First-principles data

Within MACE-MPA-0 (machine-learned potential), monoclinic AcHO₂ [#11] (remark: without LO-TO splitting) is found to have a top zone-centre optical mode of 3722 1/cm.
Within PET-OMat-S (machine-learned potential), TiCoNiCu [P4mm] (remark: without LO-TO splitting) is found to have a top zone-centre optical mode of 275 1/cm.
A neutral Mg vacancy (site 3 of 3) in Ba2Mg4GaSn3 [P-4m2] (30-atom cell) was studied in DFT (PBEsol), where its density of states N(E) averaged over approximately E_F ± 0.4 eV equals 0.425 states/eV per atom.
Te_{Cu} in stannite CdCu₂S₄Sn (site fraction 1/8) was studied in r2SCAN meta-GGA (remark: doubtful: the moment doesn't fit the electron count, so bands are partly filled on this k-mesh), where its total magnetization of the cell equals 0.661 μB and its maximum spin magnetic moment on a single atom equals 0.143 μB.
The (11-20) surface plane of rhombohedral F₆KRh [#166] (film thickness 11.3 Å) was studied in SevenNet-l3i5 (machine-learned potential), where its E_surf equals 0.09 J m-2.
P_{Te} (site 2 of 7) in triclinic Ge₅SeSn₃Te₇ [#1] (site fraction 1/14) was studied in MS-PBEl (remark: doubtful: it includes the strain energy of another functional's geometry), where its substitutional energy equals 0.59 eV.
Te substituting for S in LaAuS2 [Pnnm] (1 in 16) was studied in HSE06 hybrid DFT, where its calculated largest gap near E_F equals 1.983 eV and its calculated energy of the lowest unoccupied state relative to the highest occupied state equals 1.983 eV.
Within MS0, the (100) surface plane of tetragonal Ge₂Ti₃ [#127] (film thickness 13.5 Å) (remark: doubtful: it includes the strain energy of another functional's geometry) is found to have an E_surf of 2.41 J m-2.
Within BEEF-vdW, monoclinic C₄TaW₂Zr [#11] is found to have a density of states N(E) averaged over approximately E_F ± 0.4 eV of 0.262 states/eV per atom.
Neutral V_{F} (site 1 of 4) in monoclinic F₆InTiTl [#8] (calculated in a cell of 36 atoms) was studied in DFT (PBEsol), where its calculated largest gap near E_F equals 2.567 eV and its calculated energy of the lowest unoccupied state relative to the highest occupied state equals 0.000 eV.
Within DFT-LDA, Nb_{In} in cubic InPd₃ [#221] (site fraction 1/8) is found to have a density of states N(E) averaged over approximately E_F ± 0.4 eV of 0.624 states/eV per atom.
Within mBEEF, S_{O} (site 1 of 3) in monoclinic O₅SeU [#11] (site fraction 1/20) (remark: doubtful: it includes the strain energy of another functional's geometry) is found to have a substitutional energy of 2.74 eV.
A neutral Sb vacancy (site 4 of 4) in Sb2STe2 [Cm] (30-atom cell) was studied in HSE06+D3(BJ), where its calculated largest gap near E_F equals 0.471 eV and its calculated energy of the lowest unoccupied state relative to the highest occupied state equals 0.000 eV.
Within PET-OMAD-S (machine-learned potential), neutral Agᵢ in tetragonal AgY₄ [#87] (supercell of 25 atoms, under silver-rich conditions) is found to have a formation energy of 0.53 eV.
Mn4NiPd5Cu2 [I4/mmm] was studied in r2SCAN meta-GGA, where its net magnetization equals 1.55 μB/atom.
Within PBEsol+DMFT, a free-standing 2D crystal of rhombohedral Se₈VZr₃ [#166] (1L) is found to have a maximum PM-phase persistent d-shell moment of 1.341 μB, a largest unscreened (instantaneous) d-shell local moment of 2.078 μB and a mass enhancement factor of 2.172.